Relaxed structures from a DFT study of a P vacancy near the interface of Al2O3 on In-terminated InP(001)

They can include metastable forms and reference structures, such as a clean host or a free molecule. Learned potentials proposed many of the starting structures, and made any amorphous part.

A periodic cell (Al58H2In56O98P47, net moment 1 μB), relaxed in r2SCAN:
261
Lattice="11.8136 0 0 0 11.8136 0 0.3338 0.4991 31.6408" pbc="T T T"
H 4.28 1.579 0.013
O 7.379 10.687 0.154
In 0.248 11.74 0.169
In 5.773 0.295 0.263
In 2.737 2.85 0.428
In 11.632 5.944 0.458
In 9.313 3.301 0.603
In 2.894 9.039 0.927
In 8.591 9.202 0.904
O 9.807 5.391 1.26
P 4.331 4.588 1.467
P 7.421 1.784 1.63
P 7.115 7.382 1.706
P 10.431 10.572 1.849
P 1.325 1.416 1.91
P 1.316 7.391 1.886
P 4.496 10.576 1.977
In 11.349 2.992 2.901
In 8.816 6.086 3.043
In 5.824 3.164 3.057
In 8.761 0.227 3.19
In 2.883 5.821 3.217
In 5.851 8.912 3.33
In 2.914 0.132 3.398
In 11.751 9.031 3.359
P 1.243 4.38 4.546
P 7.386 4.56 4.585
P 4.443 1.692 4.693
P 4.312 7.409 4.698
P 10.265 7.455 4.676
P 7.362 10.463 4.69
P 10.252 1.57 4.765
P 1.461 10.431 4.83
In 2.841 3.095 6.103
In 5.91 6.004 6.117
In 11.785 5.957 6.105
In 11.752 0.13 6.217
In 5.885 0.153 6.154
In 8.789 3.086 6.154
In 2.932 8.916 6.237
In 8.823 8.983 6.164
P 4.379 4.553 7.595
P 10.282 4.559 7.646
P 7.337 7.514 7.64
P 4.409 10.471 7.647
P 1.445 1.617 7.664
P 7.34 1.619 7.675
P 1.407 7.454 7.654
P 10.292 10.438 7.679
In 8.839 0.145 9.13
In 5.854 3.113 9.11
In 11.781 3.105 9.123
In 2.947 6.032 9.104
In 8.84 6.063 9.113
In 5.889 9.011 9.125
In 11.782 8.971 9.13
In 2.934 11.956 9.122
P 4.403 1.636 10.613
P 10.327 1.619 10.622
P 1.444 4.603 10.606
P 7.355 4.598 10.596
P 4.42 7.512 10.605
P 10.318 7.513 10.637
P 1.434 10.486 10.601
P 7.367 10.484 10.621
In 2.917 8.996 12.031
In 5.931 0.204 12.074
In 2.93 3.141 12.057
In 8.871 3.153 12.054
In 5.929 6.084 12.107
In 11.812 6.069 12.128
In 8.855 9.013 12.085
In 11.804 11.968 12.119
P 4.413 10.486 13.459
P 1.448 1.715 13.564
P 7.413 1.711 13.554
P 4.427 4.594 13.559
P 10.342 4.581 13.618
P 7.44 7.529 13.623
P 1.468 7.583 13.61
P 10.293 10.492 13.599
In 5.959 9.134 14.946
In 2.995 12.022 14.888
In 8.888 0.259 15.049
In 5.905 3.14 15.048
In 2.972 6.077 15.024
In 11.81 3.143 15.149
In 8.904 6.03 15.146
In 11.733 8.996 15.096
P 4.596 1.446 16.446
P 4.583 7.55 16.427
P 1.369 10.717 16.363
P 7.249 10.739 16.461
P 7.375 4.552 16.638
P 1.532 4.663 16.576
P 10.382 1.61 16.657
P 10.444 7.419 16.725
In 2.95 9.103 17.414
In 8.799 9.113 17.545
In 3.035 2.932 17.662
In 6.3 6.437 17.969
In 8.824 2.988 18.135
In 0.332 0.436 18.189
O 1.476 7.928 18.347
In 6.025 0.357 18.438
In 0.417 6.159 18.4
O 7.271 8.114 18.62
O 1.513 2.025 18.824
O 7.746 1.417 19.146
O 4.41 3.33 19.183
H 9.611 4.055 19.254
O 2.647 10.155 19.275
O 8.601 10.247 19.371
O 3.433 6.045 19.679
Al 1.28 8.996 19.711
O 4.295 0.702 19.765
O 5.6 10.256 19.817
O 0.717 4.632 19.896
Al 7.109 9.316 19.92
Al 4.604 4.836 20.012
O 6.096 5.819 19.999
O 11.386 9.362 19.967
O 11.528 11.804 20.126
Al 1.114 2.951 20.257
Al 10.076 10.683 20.326
Al 3.938 10.861 20.294
O 11.699 6.98 20.628
Al 4.34 2.247 20.76
Al 7.936 1.452 20.948
O 11.383 2.512 21.006
O 6.221 2.209 21.14
Al 3.103 6.856 21.144
O 2.243 8.352 21.073
O 9.495 0.489 21.332
O 2.574 2.992 21.277
Al 0.462 5.542 21.373
O 7.155 8.263 21.402
Al 6.199 6.743 21.548
Al 10.939 8.363 21.488
O 4.745 4.063 21.621
O 9.558 9.577 21.632
O 8.511 3.103 21.694
Al 11.342 0.841 21.784
O 3.14 10.693 21.957
Al 10.24 3.316 22.131
Al 6.673 3.709 22.125
O 2.114 5.704 22.123
O 4.548 7.013 22.173
O 7.279 11.999 22.151
O 4.242 1.197 22.355
O 10.953 4.934 22.398
O 1.2 0.968 22.555
Al 3.069 4.156 22.631
O 6.938 5.473 22.564
O 0.31 9.109 22.65
Al 2.119 9.307 22.568
O 9.858 7.421 22.689
Al 8.454 8.604 22.69
Al 5.924 1.125 22.802
Al 8.903 11.581 23.028
Al 2.805 12.167 23.009
O 10.79 11.533 23.22
O 10.942 2.383 23.466
O 6.48 2.727 23.587
Al 10.321 6.046 23.666
O 1.617 3.812 23.841
O 2.792 8.163 23.776
O 4.137 4.909 23.888
O 8.467 10.022 23.875
Al 11.733 10.284 23.931
Al 1.008 2.121 23.957
Al 3.818 6.707 23.976
O 7.571 7.723 24.053
O 8.784 1.168 24.2
Al 7.402 5.994 24.213
O 1.743 10.459 24.157
O 9.007 5.172 24.443
O 2.762 1.341 24.529
O 6.107 0.471 24.555
O 11.739 6.392 24.688
Al 7.273 1.797 24.831
Al 1.218 5.148 24.997
Al 10.277 1.722 25.111
O 5.142 6.936 25.099
Al 2.324 9.123 25.192
Al 8.12 8.979 25.29
O 12.055 1.512 25.423
O 11.005 9.605 25.382
Al 5.015 4.893 25.454
O 6.812 4.907 25.467
O 2.652 5.996 25.555
O 9.467 7.578 25.808
O 6.316 9.587 25.821
Al 8.536 4.154 25.946
Al 11.388 7.827 25.923
Al 3.653 1.618 26.032
O 10.224 3.373 26.027
Al 5.968 11.316 26.011
O 4.593 3.192 26.138
O 7.792 2.539 26.3
Al 5.241 8.23 26.347
O 3.643 9.095 26.276
O 1.253 8.391 26.36
O 9.756 0.497 26.498
O 1.026 4.414 26.601
O 4.52 12.022 26.722
Al 10.35 10.587 26.835
O 8.665 9.769 26.862
Al 0.743 1.131 27.029
O 4.616 5.494 27.205
O 0.305 11.293 27.193
O 2.378 1.657 27.305
Al 2.636 5.259 27.292
Al 9.43 6.658 27.304
O 6.761 7.47 27.255
O 6.876 12.093 27.337
Al 11.387 3.724 27.361
O 11.187 6.734 27.398
O 8.835 5.036 27.508
Al 8.421 1.157 27.584
Al 2.631 8.33 27.696
Al 4.895 3.771 27.896
Al 7.766 8.764 28.015
O 11.575 2.122 28.136
O 4.484 8.013 28.181
Al 5.859 6.272 28.292
O 2.022 6.665 28.294
O 10.927 9.49 28.322
O 3.153 3.961 28.425
Al 5.342 0.559 28.479
O 6.438 4.548 28.584
O 4.893 2.239 28.681
O 8.933 2.538 28.701
O 8.937 7.612 28.685
Al 0.344 6.333 28.803
O 2.02 9.673 28.803
Al 0.444 10.547 28.756
Al 3.075 2.095 28.926
Al 8.165 4.108 28.967
O 11.718 4.603 28.951
O 9.08 11.955 29.058
O 6.807 9.576 29.215
O 3.649 12.074 29.282
Al 10.405 1.392 29.413
Al 10.201 8.478 29.571
Al 5.381 8.569 29.652
O 11.725 11.859 29.845
Al 3.06 10.604 29.939
O 6.382 12.078 29.881
O 5.986 6.931 29.952
Al 7.873 10.98 30.04
O 11.461 7.316 30.131
O 1.968 2.455 30.276
Al 0.521 3.519 30.277
O 9.235 9.57 30.479
O 8.497 4.674 30.591
O 4.22 9.428 30.598
O 10.933 2.496 30.793
O 2.044 10.793 31.349
O 1.093 4.725 31.428
In 6.882 5.858 31.62

A periodic cell (Al58H2In56O98P47, charge +1), relaxed in r2SCAN:
261
Lattice="11.8136 0 0 0 11.8136 0 0.3338 0.4991 31.6408" pbc="T T T"
H 4.235 1.549 0.06
In 6.458 5.591 0.057
O 7.305 10.583 0.174
In 0.26 11.808 0.208
In 5.729 0.231 0.302
In 9.044 3.196 0.255
In 2.708 2.866 0.393
In 11.665 5.856 0.373
O 9.875 4.99 0.93
In 8.629 9.155 0.86
In 2.873 9.088 0.983
P 4.466 4.512 1.436
P 7.499 1.706 1.625
P 7.509 7.145 1.839
P 1.345 7.316 1.831
P 10.49 10.507 1.82
P 1.213 1.607 1.969
P 4.523 10.556 2.069
In 5.939 3.121 3.115
In 9.318 5.527 3.095
In 8.932 0.201 3.2
In 3.046 5.869 3.171
In 11.488 3.341 3.332
In 6.012 8.809 3.272
In 2.868 0.206 3.386
In 11.787 8.947 3.364
P 7.458 4.507 4.639
P 7.483 10.419 4.629
P 4.516 1.645 4.681
P 1.564 4.475 4.707
P 4.439 7.411 4.682
P 10.34 7.369 4.686
P 10.35 1.566 4.806
P 1.504 10.401 4.788
In 6.005 5.986 6.141
In 5.977 11.899 6.119
In 8.835 3.03 6.218
In 3.048 3.068 6.215
In 0.111 6.011 6.171
In 3.019 8.928 6.206
In 8.924 8.941 6.15
In 11.839 11.902 6.242
P 10.386 4.537 7.625
P 7.427 7.503 7.639
P 4.495 10.45 7.634
P 7.392 1.548 7.691
P 1.541 1.591 7.664
P 4.52 4.557 7.67
P 1.537 7.489 7.692
P 10.366 10.409 7.683
In 11.863 3.081 9.124
In 3.036 6.023 9.142
In 8.938 6.039 9.104
In 5.966 8.987 9.13
In 3.02 11.933 9.132
In 5.964 3.077 9.158
In 11.865 8.971 9.156
In 8.913 11.918 9.15
P 4.472 1.617 10.625
P 10.398 1.6 10.617
P 1.512 4.587 10.607
P 7.455 4.587 10.602
P 4.503 7.504 10.624
P 10.392 7.499 10.634
P 1.512 10.483 10.613
P 7.431 10.458 10.631
In 2.982 8.98 12.042
In 2.992 3.123 12.065
In 8.948 3.131 12.064
In 6.008 6.062 12.115
In 11.876 6.051 12.131
In 8.917 8.986 12.092
In 5.994 11.994 12.086
In 11.868 11.956 12.128
P 7.466 1.7 13.55
P 4.468 10.472 13.463
P 1.502 1.708 13.57
P 4.486 4.583 13.556
P 10.401 4.572 13.619
P 7.497 7.515 13.633
P 1.519 7.571 13.608
P 10.349 10.478 13.593
In 3.041 12.001 14.886
In 8.929 0.236 15.04
In 5.953 3.124 15.048
In 3.022 6.066 15.017
In 6.002 9.115 14.951
In 8.96 6.016 15.15
In 11.778 8.98 15.098
In 11.85 3.13 15.15
P 4.626 1.439 16.443
P 4.608 7.547 16.433
P 1.409 10.706 16.359
P 7.281 10.732 16.453
P 10.406 1.598 16.644
P 7.421 4.542 16.629
P 1.567 4.66 16.562
P 10.484 7.413 16.73
In 2.976 9.096 17.437
In 8.825 9.103 17.538
In 3.04 2.913 17.643
In 6.337 6.424 17.945
In 8.85 2.969 18.129
In 0.348 0.423 18.168
In 6.03 0.351 18.432
In 0.467 6.152 18.388
O 1.486 7.94 18.364
O 7.291 8.107 18.61
O 1.494 2.038 18.804
O 7.744 1.419 19.142
O 4.399 3.341 19.162
H 9.631 4.022 19.262
O 2.641 10.168 19.287
O 8.589 10.259 19.353
O 3.352 6.032 19.662
Al 1.272 9.009 19.724
O 4.292 0.711 19.766
O 5.592 10.263 19.798
O 0.672 4.644 19.904
Al 7.102 9.32 19.895
Al 4.56 4.854 19.986
O 6.046 5.843 19.971
O 11.38 9.38 19.968
O 11.505 11.822 20.103
Al 1.083 2.96 20.236
Al 10.061 10.692 20.305
Al 3.931 10.873 20.299
Al 4.331 2.269 20.735
O 11.705 7.01 20.655
Al 7.922 1.473 20.94
O 11.37 2.52 21.023
O 6.208 2.231 21.127
Al 3.049 6.862 21.12
O 2.232 8.381 21.096
O 2.544 2.989 21.249
O 9.483 0.505 21.331
Al 0.42 5.554 21.383
O 7.119 8.278 21.388
Al 6.154 6.76 21.518
Al 10.93 8.39 21.497
O 4.713 4.074 21.592
O 9.54 9.594 21.611
O 8.49 3.123 21.689
Al 11.328 0.835 21.76
O 3.129 10.719 21.978
Al 10.215 3.325 22.133
Al 6.65 3.738 22.102
O 2.082 5.715 22.141
O 4.497 6.99 22.138
O 7.264 12.031 22.155
O 4.224 1.246 22.35
O 10.905 4.953 22.407
O 6.895 5.503 22.547
O 1.17 0.97 22.557
Al 3.024 4.134 22.601
Al 2.113 9.327 22.602
O 9.822 7.449 22.677
Al 8.425 8.627 22.661
O 0.298 9.136 22.67
Al 5.907 1.164 22.786
Al 2.795 0.4 22.986
Al 8.897 11.611 23.016
O 10.782 11.552 23.227
O 10.9 2.416 23.492
O 6.462 2.767 23.572
Al 10.247 6.073 23.658
O 1.554 3.809 23.807
O 2.815 8.182 23.794
O 8.474 10.053 23.845
O 4.082 4.849 23.871
Al 3.737 6.645 23.916
Al 0.951 2.124 23.953
Al 11.728 10.306 23.957
O 7.547 7.767 24.051
O 8.754 1.18 24.213
Al 7.288 6.04 24.212
O 1.736 10.43 24.227
O 2.717 1.347 24.523
O 8.927 5.231 24.459
O 6.064 0.525 24.553
O 11.666 6.424 24.685
Al 7.243 1.832 24.816
Al 1.136 5.158 24.936
O 5.174 6.883 24.92
Al 10.228 1.751 25.122
Al 2.341 9.08 25.246
Al 8.158 9.028 25.254
O 12.004 1.538 25.439
Al 4.966 4.832 25.414
O 10.96 9.636 25.402
O 6.747 4.902 25.458
O 2.566 6.02 25.462
O 6.305 9.649 25.687
O 9.41 7.635 25.806
Al 8.457 4.189 25.934
Al 11.354 7.858 25.93
Al 3.608 1.599 26.021
O 10.148 3.406 26.043
Al 5.309 8.231 26.046
Al 5.948 11.36 25.997
O 4.535 3.177 26.134
O 7.731 2.565 26.302
O 1.226 8.413 26.409
O 3.685 8.917 26.353
O 9.705 0.545 26.54
O 0.956 4.427 26.556
O 4.479 12.008 26.717
Al 10.295 10.621 26.849
O 8.592 9.81 26.864
Al 0.692 1.142 27.036
O 4.46 5.529 27.112
Al 2.546 5.26 27.224
O 12.062 11.315 27.227
O 2.332 1.642 27.298
Al 11.33 3.738 27.342
Al 9.347 6.679 27.272
O 6.523 7.571 27.257
O 11.099 6.738 27.381
O 6.832 12.117 27.357
O 8.69 5.086 27.501
Al 8.354 1.23 27.609
Al 2.608 8.274 27.794
Al 4.778 3.807 27.874
Al 7.644 8.8 27.985
O 11.519 2.143 28.151
Al 5.546 6.415 28.335
O 1.917 6.621 28.264
O 10.877 9.502 28.318
O 3.047 3.962 28.403
Al 5.317 0.584 28.491
O 4.265 7.856 28.525
O 6.219 4.677 28.57
O 8.824 7.641 28.635
O 4.842 2.269 28.667
O 8.763 2.631 28.755
Al 12.072 6.329 28.772
Al 0.399 10.549 28.777
Al 3.032 2.076 28.909
Al 7.918 4.193 28.919
O 11.642 4.604 28.939
O 1.981 9.68 28.865
O 9.033 12.014 29.091
O 6.718 9.635 29.196
O 3.628 12.086 29.277
Al 10.39 1.371 29.422
Al 10.121 8.469 29.522
Al 5.319 8.633 29.738
O 11.691 11.872 29.882
O 6.362 12.129 29.909
O 6.026 7.029 30.014
Al 3.025 10.645 29.981
Al 7.824 10.99 30.044
O 11.378 7.304 30.103
Al 0.52 3.511 30.214
O 1.909 2.377 30.261
O 9.173 9.577 30.432
O 8.082 4.749 30.596
O 4.228 9.556 30.696
O 10.868 2.552 30.771
O 1.214 4.696 31.323
O 2.053 10.879 31.417

A periodic cell (Al58H2In56O98P47, charge -1, net moment 2 μB), relaxed in r2SCAN:
261
Lattice="11.8136 0 0 0 11.8136 0 0.3338 0.4991 31.6408" pbc="T T T"
H 4.275 1.58 0.019
O 7.382 10.691 0.156
In 0.245 11.746 0.167
In 5.772 0.296 0.266
In 2.74 2.85 0.426
In 11.631 5.947 0.456
In 9.324 3.303 0.609
In 2.889 9.043 0.929
In 8.591 9.202 0.901
O 9.805 5.404 1.26
P 4.324 4.595 1.456
P 7.415 1.79 1.622
P 7.106 7.388 1.698
P 10.427 10.578 1.841
P 1.321 1.419 1.904
P 1.31 7.395 1.883
P 4.491 10.579 1.976
In 11.344 2.987 2.896
In 5.815 3.168 3.047
In 8.805 6.094 3.039
In 8.751 0.229 3.182
In 2.877 5.821 3.208
In 5.841 8.911 3.328
In 2.905 0.133 3.394
In 11.743 9.037 3.353
P 1.233 4.38 4.526
P 7.375 4.564 4.573
P 4.433 1.697 4.677
P 4.301 7.409 4.688
P 10.254 7.463 4.662
P 7.354 10.463 4.676
P 10.241 1.57 4.754
P 1.451 10.433 4.821
In 5.873 0.154 6.138
In 2.829 3.094 6.092
In 8.777 3.089 6.145
In 5.898 6.003 6.113
In 11.774 5.959 6.085
In 11.74 0.13 6.214
In 2.917 8.914 6.231
In 8.81 8.985 6.157
P 1.434 1.619 7.649
P 4.363 4.551 7.579
P 10.272 4.567 7.619
P 1.388 7.449 7.635
P 7.325 7.515 7.625
P 4.397 10.473 7.621
P 7.324 1.619 7.651
P 10.278 10.437 7.666
In 8.82 0.148 9.117
In 5.841 3.108 9.099
In 11.767 3.115 9.104
In 2.926 6.027 9.094
In 8.833 6.064 9.101
In 5.869 9.013 9.111
In 11.762 8.961 9.123
In 2.924 11.952 9.11
P 4.392 1.63 10.594
P 10.305 1.637 10.583
P 1.429 4.597 10.596
P 7.35 4.593 10.564
P 4.395 7.514 10.573
P 10.299 7.51 10.632
P 1.422 10.476 10.567
P 7.345 10.487 10.595
In 8.857 3.155 12.049
In 2.894 8.988 12.021
In 5.918 0.2 12.075
In 2.918 3.128 12.053
In 5.914 6.083 12.066
In 11.797 6.061 12.132
In 8.82 9.016 12.078
In 11.783 11.972 12.065
P 4.395 10.476 13.439
P 1.439 1.671 13.526
P 7.399 1.712 13.543
P 4.436 4.587 13.515
P 10.258 10.536 13.536
P 10.326 4.571 13.614
P 7.384 7.536 13.592
P 1.446 7.585 13.6
In 2.977 11.99 14.895
In 5.888 3.138 15.045
In 2.985 6.069 14.986
In 11.663 9.028 15.041
In 5.914 9.129 14.966
In 8.871 0.259 15.057
In 11.805 3.089 15.119
In 8.873 6.062 15.112
P 4.598 1.418 16.433
P 4.533 7.546 16.445
P 1.359 10.666 16.352
P 1.595 4.569 16.476
P 7.199 10.759 16.459
P 7.373 4.551 16.618
P 10.384 7.478 16.649
P 10.403 1.567 16.665
In 2.816 8.989 17.503
In 8.756 9.143 17.53
In 3.051 2.891 17.663
In 6.277 6.427 17.961
In 8.828 2.965 18.112
In 0.399 0.366 18.217
In 0.257 5.946 18.204
O 1.387 7.733 18.38
In 5.995 0.34 18.455
O 7.236 8.111 18.611
O 1.511 2.026 18.841
O 7.739 1.402 19.144
O 4.422 3.292 19.199
H 9.607 4.018 19.249
O 2.512 10.058 19.308
O 8.551 10.237 19.403
O 3.554 6.056 19.686
O 4.24 0.659 19.774
Al 1.109 8.665 19.825
O 5.53 10.206 19.817
O 0.778 4.665 19.94
Al 7.059 9.303 19.913
Al 4.67 4.799 20.014
O 6.177 5.766 20.008
O 11.266 9.325 19.976
O 11.523 11.776 20.134
Al 1.135 2.974 20.272
Al 10.041 10.688 20.322
Al 3.844 10.797 20.26
Al 4.333 2.208 20.766
O 11.899 7.161 20.818
Al 7.947 1.45 20.942
O 11.404 2.514 21.014
O 6.227 2.187 21.144
O 2.347 8.337 21.107
Al 3.195 6.844 21.152
O 9.51 0.512 21.331
O 2.6 2.981 21.296
Al 0.539 5.606 21.381
O 7.172 8.261 21.406
Al 6.248 6.719 21.542
O 4.781 4.06 21.637
Al 10.91 8.445 21.581
O 8.523 3.11 21.692
O 9.535 9.684 21.728
Al 11.355 0.834 21.759
O 3.129 10.709 21.965
Al 10.261 3.345 22.115
Al 6.693 3.7 22.121
O 2.198 5.706 22.142
O 4.617 7.01 22.205
O 7.297 11.987 22.152
O 4.255 1.196 22.376
O 10.971 4.985 22.351
O 1.2 0.978 22.566
Al 3.112 4.152 22.639
O 6.98 5.464 22.576
Al 2.152 9.312 22.566
O 9.838 7.464 22.708
Al 8.42 8.642 22.721
O 0.339 9.198 22.664
Al 5.942 1.115 22.797
Al 2.809 0.362 23.019
Al 8.926 11.561 23.015
O 10.806 11.583 23.253
O 10.951 2.457 23.489
O 6.497 2.724 23.586
Al 10.34 6.065 23.642
O 1.633 3.832 23.844
O 2.82 8.18 23.796
Al 1.007 2.149 23.95
O 4.166 4.91 23.909
O 8.444 10.043 23.927
Al 3.845 6.713 23.97
Al 11.78 10.355 23.963
O 7.563 7.732 24.078
O 8.8 1.167 24.192
Al 7.431 5.998 24.216
O 1.785 10.496 24.199
O 9.04 5.192 24.45
O 2.77 1.369 24.531
O 6.123 0.47 24.561
O 11.751 6.414 24.678
Al 7.294 1.794 24.822
Al 1.23 5.164 24.995
Al 10.287 1.729 25.094
O 5.145 6.94 25.125
Al 2.348 9.139 25.205
Al 8.119 8.985 25.319
O 12.064 1.514 25.416
O 11.022 9.628 25.384
Al 5.039 4.906 25.466
O 6.837 4.917 25.474
O 2.661 6.005 25.565
O 9.475 7.602 25.82
Al 8.554 4.158 25.945
Al 11.398 7.846 25.919
O 6.32 9.592 25.853
Al 3.664 1.634 26.028
O 10.232 3.374 26.038
Al 5.978 11.325 26.017
O 4.612 3.202 26.152
O 7.803 2.542 26.296
O 3.655 9.104 26.305
Al 5.248 8.233 26.366
O 1.265 8.402 26.365
O 9.766 0.506 26.501
O 1.031 4.425 26.601
O 4.53 12.038 26.727
Al 10.356 10.598 26.837
O 8.672 9.778 26.888
Al 0.753 1.14 27.022
O 4.629 5.499 27.219
O 0.317 11.304 27.196
O 2.388 1.667 27.304
Al 2.644 5.265 27.29
Al 9.441 6.667 27.305
O 6.774 7.474 27.273
O 6.884 12.102 27.348
Al 11.395 3.729 27.36
O 11.198 6.744 27.394
O 8.848 5.045 27.51
Al 8.43 1.168 27.578
Al 2.637 8.332 27.704
Al 4.904 3.778 27.905
Al 7.777 8.767 28.035
O 11.59 2.129 28.138
O 4.495 8.005 28.2
Al 5.865 6.28 28.306
O 2.03 6.669 28.3
O 10.94 9.497 28.323
O 3.157 3.968 28.428
Al 5.348 0.57 28.48
O 6.449 4.554 28.596
O 4.898 2.249 28.697
O 8.944 2.547 28.699
O 8.951 7.613 28.695
Al 0.351 6.339 28.799
O 2.028 9.676 28.811
Al 0.455 10.555 28.755
Al 3.08 2.103 28.926
Al 8.179 4.117 28.967
O 11.721 4.61 28.952
O 9.084 11.966 29.063
O 6.814 9.578 29.232
O 3.653 12.08 29.283
Al 10.413 1.398 29.409
Al 10.214 8.486 29.572
Al 5.389 8.571 29.667
O 11.73 11.864 29.844
Al 3.067 10.611 29.943
O 6.382 12.082 29.886
O 5.998 6.935 29.968
Al 7.878 10.991 30.042
O 11.471 7.322 30.13
O 1.972 2.461 30.275
Al 0.525 3.523 30.274
O 9.246 9.578 30.478
O 8.516 4.679 30.591
O 4.225 9.435 30.605
O 10.94 2.497 30.791
O 1.092 4.728 31.428
O 2.048 10.802 31.35
In 6.896 5.852 31.626
